Computed values

| Crystal | Symmetry | Functional | Remark | Result |
|---|---|---|---|---|
| Fe4GaAl3 | Cmmm, No. 65 | DFT (r2SCAN) | - | V/N 12.9 Å3/atom |
| W3SbSe5 | Cm, No. 8 | r2SCAN+rVV10 | the magnetic order is undecided | total magnetic moment per atom 0.02 μB per atom |